Simulation summary

Task: estimate the DFT (PBEsol) result for MgBeSi2As4 in I-4.
Answer: bulk modulus 71 GPa

Task: estimate the PET-MAD-S 1.6 (machine-learned potential) result for HfNbPt14 in Cmmm.
Answer: bulk modulus 219 GPa

Q: What does PET-OMat-S (machine-learned potential) give for HfSiC2 in Pmc21 (remark: doubtful: the cell is unstable against strain in DFT)?
A: The bulk modulus is 171 GPa.

Task: estimate the PET-OMat-S (machine-learned potential) result for V3Se in Pm-3n.
Answer: bulk modulus 161 GPa

Task: estimate the DFT (PBEsol) result for Hf2Zr2NbN5 in I4mm.
Answer: bulk modulus 284 GPa

Q: What does PET-OMat-S (machine-learned potential) give for WMo4Si3 in I4/mcm?
A: The bulk modulus is 236 GPa.

Q: What does SevenNet-l3i5 (machine-learned potential) give for ordered CdTe0.25Se0.5S0.25 in Cm?
A: The bulk modulus is 44 GPa.

Task: estimate the PET-MAD-S 1.6+D3(BJ) (machine-learned potential) result for CsKS in P4/nmm.
Answer: bulk modulus 19 GPa

Q: What does DFT (PBEsol) give for Zr2Ti3RuN6 in C2/m?
A: The bulk modulus is 279 GPa.

Task: estimate the PET-OMAD-S (machine-learned potential) result for ScAl2Si2 in P-3m1.
Answer: bulk modulus 84 GPa

Q: What does DFT-LDA give for GaAl2P2As in I-4m2?
A: The bulk modulus is 86 GPa.

Q: What does DFT (PBEsol) give for RhCuSe4 in P2/m?
A: The bulk modulus is 50 GPa.

Q: What does MACE-MPA-0 (machine-learned potential) give for TiCoGa2 in Cmcm?
A: The bulk modulus is 139 GPa.

Task: estimate the DFT (PBEsol) result for Ca2Pb3As3O12Br in P63/m.
Answer: bulk modulus 64 GPa

Q: What does DFT (PBEsol) give for Ba3Pd2Ga2 in Immm?
A: The bulk modulus is 36 GPa.

Q: What does DFT (PBEsol) give for Hf2BiSb5 in Cm?
A: The bulk modulus is 80 GPa.

Q: What does GAM give for ZrRhAs in F-43m?
A: The bulk modulus is 129 GPa.

Task: estimate the r2SCAN meta-GGA result for YTi3O6 in R3.
Answer: bulk modulus 200 GPa

Q: What does DFT (PBEsol) give for SnSi8C in Cm?
A: The bulk modulus is 95 GPa.

Q: What does PET-OMat-S (machine-learned potential) give for CaYS2 in C2/m?
A: The bulk modulus is 71 GPa.

Task: estimate the rVV10 result for In2SiS2Se in P-1.
Answer: bulk modulus 20 GPa

Task: estimate the DFT (PBEsol) result for Hf6Re2WPt3 in Cmmm.
Answer: bulk modulus 206 GPa

Task: estimate the r²SCAN+D3(BJ) result for SbH4I in P4/nmm.
Answer: bulk modulus 16 GPa

Task: estimate the MACE-MPA-0 (machine-learned potential) result for ordered Nb2WSi0.5Ge1.5 in Amm2.
Answer: bulk modulus 205 GPa

Task: estimate the PET-OMat-S (machine-learned potential) result for Ti5Ir6Zn in Immm.
Answer: bulk modulus 208 GPa

Q: What does DFT (PBEsol) give for KLiRhF6 in P312?
A: The bulk modulus is 28 GPa.

Task: estimate the r2SCAN meta-GGA result for Nb2Pt2Ag3Pd5 in Cm.
Answer: bulk modulus 179 GPa

Task: estimate the r2SCAN meta-GGA result for Cs3H2F in Immm.
Answer: bulk modulus 14 GPa

Task: estimate the MACE-MPA-0 (machine-learned potential) result for Fe2RuCo5Ni2 in Cm.
Answer: bulk modulus 181 GPa

Q: What does PET-MAD-S 1.6 (machine-learned potential) give for Sr5N2S2 in C2/m?
A: The bulk modulus is 53 GPa.

Q: What does r2SCAN meta-GGA give for RbK2OCl in P4/mbm?
A: The bulk modulus is 21 GPa.

Task: estimate the r2SCAN meta-GGA result for Al5AsSe4 in Immm.
Answer: bulk modulus 72 GPa